{"compound": "β-PtO2", "lab value": "PtO2 (P-3m1): density = 10.2 g/cm³", "method": "r²SCAN", "density [g/cc]": 11.72, "energy above the convex hull of competing phases [meV/atom]": -172, "atomisation energy per atom [eV per atom]": 4.38}